crystal, space group, system, functional, remark, result
wurtzite AlN, P63mc, "V on Al's site, neutral, 2 unpaired electrons, 1e20 defects/cm³", HSE06 (partly with r²SCAN force constants) + T-matrix and Boltzmann transport, the same calculation in r2SCAN missed its lab check; leaves out scattering by the defect's spin or reorientation, average defect scattering rate of 2 THz phonons from the force-constant difference alone 0.19 ns⁻¹; average defect scattering rate of 3 THz phonons from the force-constant difference alone 1.0 ns⁻¹; average defect scattering rate of 4 THz phonons from the force-constant difference alone 4.0 ns⁻¹; average defect scattering rate of 6 THz phonons from the force-constant difference alone 64 ns⁻¹; average defect scattering rate of 8 THz phonons from the force-constant difference alone 42 ns⁻¹; average defect scattering rate of 12 THz phonons from the force-constant difference alone 14 ns⁻¹
zinc-blende silicon carbide, -, "interstitial Fe (Fe_i), 1E20 defects/cc, defect charge +2, free-carrier scattering off", PBEsol (partly with r²SCAN force constants) + T-matrix and Boltzmann transport, the same calculation in r2SCAN missed its lab check on dopants that give free carriers; the defect's scattering is probably a little low, average defect scattering rate of 2 THz phonons from the force-constant difference alone 0.039 ns⁻¹; average defect scattering rate of 3 THz phonons from the force-constant difference alone 0.23 ns⁻¹; average defect scattering rate of 4 THz phonons from the force-constant difference alone 0.84 ns⁻¹; average defect scattering rate of 6 THz phonons from the force-constant difference alone 7.8 ns⁻¹; average defect scattering rate of 8 THz phonons from the force-constant difference alone 85 ns⁻¹; average defect scattering rate of 12 THz phonons from the force-constant difference alone 110 ns⁻¹
C, Fd-3m, "F on C's site, charge +1, no free-carrier scattering, 1e20 defects/cm³", r²SCAN + T-matrix and Boltzmann transport, this method missed its lab check on dopants that give free carriers, average defect scattering rate of 4 THz phonons from the force-constant difference alone 0.60 ns⁻¹; average defect scattering rate of 6 THz phonons from the force-constant difference alone 4.1 ns⁻¹; average defect scattering rate of 8 THz phonons from the force-constant difference alone 24 ns⁻¹; average defect scattering rate of 12 THz phonons from the force-constant difference alone 260 ns⁻¹; average defect scattering rate of 16 THz phonons from the force-constant difference alone 110 ns⁻¹; average defect scattering rate of 24 THz phonons from the force-constant difference alone 110 ns⁻¹